Calculated properties

Cl₃CsLi₂ in P-4m2, tetragonal by HSE => theoretical density 2.734 g/cm^3, average nearest-neighbor distance 2.594 Å, length of lattice vector a 4.049 Å, unit cell dimension c 9.379 Å, first-shell ⟨d⟩ at the Cl site 2.411 Å
ordered MgS₀.₅Se₀.₂₅Te₀.₂₅ in P3m1, trigonal, +2% biaxial strain in the (0001) plane by GGA-PBEsol => total (electronic + ionic) dielectric constant 8
As₄In₇N₂P in Imm2, orthorhombic, at 1.5 GPa by GGA-PBEsol => volume per atom 23 Å³/atom
As₂CsO₈Ta in C2/m, monoclinic, +0.5% biaxial strain in the (010) plane by HSE => calculated direct gap E_g,dir 5.095 eV, strain-induced change in total energy -0.045 meV atom⁻¹, mean in-plane normal stress in the tension-positive convention 0.215 GPa
FeSi in Pm-3m, +0.5% biaxial strain in the (111) plane by HSE => strain-induced change in total energy 0.578 meV atom⁻¹, mean in-plane normal stress in the tension-positive convention 1.829 GPa
IrCo2CuGa4 in R-3m by MACE-MPA-0 (machine-learned potential) => formation energy -0.2 eV/atom
AgHgPS₄ in I-4, tetragonal by PET-MAD-S 1.6+D3(BJ) (machine-learned potential) => volume per atom 24 Å³/atom
Co₅Rh₄ in I4/mmm, tetragonal by SOGGA => net magnetization 1.0 μ_B/atom
GaN₄Sb₃ in P3m1, trigonal by r²SCAN => calculated direct gap E_g,dir 0.931 eV
CmS2 in P21/m, -1.6% uniaxial strain along [001] by PBEsol+D4 => net magnetization 0.0 μ_B/atom
MgLi2SnS4 in I-42m by MACE-MPA-0 (machine-learned potential) => c44 24.71 GPa, ν_VRH 0.285, polycrystalline longitudinal sound velocity 4.836 km s⁻¹, transverse sound velocity v_t of the polycrystalline aggregate 2.653 km s⁻¹, Debye temperature (elastic) 311.9 K
Mg₇MnO₈ in P4/mmm, tetragonal, +0.5% uniaxial strain along [110] by GGA-PBEsol => net magnetization 0.3 μ_B/atom
ordered Mo₀.₅W₀.₅S₁.₂₅Te₀.₇₅ in P3m1, trigonal by HSE => calculated VBM–CBM gap 0.3 eV
AgAl₂CuS₄ in I-42m, tetragonal by MS1 => effective mass of electrons 0.25 m₀
La2CoGa8 in P4/mmm by r²SCAN => formation energy -0.4 eV/atom
ordered Cd₀.₆Zn₀.₄Te in Cm, monoclinic, -1.6% biaxial strain in the (100) plane by GGA-PBEsol => volume per atom 31 Å³/atom